First-principles data

Crystal & Case & Theory & Remark & Result \\
\hline
amorphous SiO$_2$ with a surface OH density of 4.1 nm⁻² & band of the Si-O stretch of OH bonded to Si (mixed with the bend of OH bonded to Si; motion of the slab's own bonds; the highest in wavenumber of 3 such; one mode per cell) at the reacting site after the step O-SiHCl2* + H2O → O-SiHCl(OH)* + HCl (earlier: SiHCl3 binds at O-H and loses Cl as HCl), 1.5 nm² cell & r²SCAN+rVV10 & one small patch, and a learned potential made the glass; the product may have lower forms & mean length of the stretching bonds 1.610 Å; Cartesian force constant between the bond's two atoms (along the bond) 29.2 eV/Å²; share of the named motion in the band 39 % \\
OH/NH-terminated β-Si$_3$N$_4$(0001) (6.0 OH nm⁻², 6.0 NH nm⁻²) & band of the O-H stretch of hydrogen-bonded OH bonded to Si (9 modes per cell), 1.5 nm² cell & r²SCAN+rVV10 & - & mean length of the stretching bonds 0.971 Å; Cartesian force constant between the bond's two atoms (along the bond) 44.1 eV/Å²; hydrogen-bond length from H to N 2.00 Å \\
otherwise H-passivated Si(001)-(2×1) surface & band of the Ge-H stretch of GeH bonded to Ge and two Si (one mode per cell) at the reacting site after the step GeH4(g) → GeH3* + H* (at the two atoms of one dimer (bare Ge and bare Ge)), 2.4 nm² cell & rev-vdW-DF2 & the product may have lower forms & mean length of the stretching bonds 1.554 Å \\
NH$_2$/H-terminated AlN(10$\bar{1}$0) (one NH$_2$ on each surface Al, one H on each surface N) & band of the free N-H stretch of hydrogen-bonded NH2 bonded to Al (one mode per cell) at the reacting site after the step N-H* + HfCl4 → N-HfCl3* + HCl, 0.9 nm² cell & PBEsol & the product may have lower forms & mean length of the stretching bonds 1.021 Å \\
fluorinated MgO(111), with 13.1 bridging F per nm² & band of the antisymmetric Mg-F stretch of F bonded to three Mg (mixed with the motion of the slab's own bonds; 15 modes per cell), 0.9 nm² cell & r²SCAN+rVV10 & - & mean length of the stretching bonds 1.962 Å; Cartesian force constant between the bond's two atoms (along the bond) 4.8 eV/Å² \\
($\bar{1}$11) facet of monoclinic HfO$_2$ hydroxylated to 2.3 terminal and 2.3 bridging OH sites per nm² & band of the antisymmetric Mo-C stretch of C bonded to Mo and O (mixed with the skeletal bend at Hf bonded to seven O; the higher in wavenumber of 2 such; 2 modes per cell) at the reacting site after the step Mo(CO)6 → Mo(CO)5* + CO, 1.3 nm² cell & r²SCAN+rVV10 & the product may have lower forms & mean length of the stretching bonds 1.989 Å; Cartesian force constant between the bond's two atoms (along the bond) 8.5 eV/Å²; share of the named motion in the band 42 % \\
clean Si0.5Ge0.5(001)-2×1 & band of the symmetric As-H stretch of AsH2 bonded to Si (one mode per cell) at the reacting site after the step AsH3(g) → AsH2* + H* (at the two atoms of one dimer (bare Si and bare Si)), 2.5 nm² cell & rev-vdW-DF2 & the product may have lower forms & mean length of the stretching bonds 1.542 Å \\
(2×1)-reconstructed Ge(100) surface with each dimer atom capped by a single H & band of the antisymmetric C-H stretch of CH3 bonded to N (6 modes per cell) at the reacting site after the step Ge-H* + Hf(NEtMe)4 → Ge-Hf(NEtMe)3* + HNEtMe, 1.3 nm² cell & rev-vdW-DF2 & the product may have lower forms & mean length of the stretching bonds 1.109 Å \\
OH-terminated α-Al$_2$O$_3$(0001) with 15.3 bridging OH nm⁻² & band of the Al-O stretch of OH bonded to two Al (mixed with the motion of the slab's own bonds; 3 modes per cell) at the reacting site after the step O-H* + HfI4 → O-HfI3* + HI, 1.4 nm² cell & PBEsol & the product may have lower forms & mean length of the stretching bonds 1.816 Å \\
clean Ru(0001) & band of the C-C stretch of CH bonded to two C and Ru (mixed with the bend of CH bonded to two C and Ru; the 3rd highest in wavenumber of 4 such; one mode per cell) at the reacting site after the step aniline → NHPh* + H* (aniline dissociates at a bond to H), 1.0 nm² cell & rev-vdW-DF2 & the product may have lower forms & mean length of the stretching bonds 1.441 Å \\
clean Co(0001) & band of the Co-S stretch of S bonded to C and three Co (mixed with the motion of the slab's own bonds; one mode per cell) at the reacting site after the step EtSH → SEt* + H* (EtSH dissociates at a bond to H), 0.8 nm² cell & rev-vdW-DF2 & the product may have lower forms & mean length of the stretching bonds 2.164 Å \\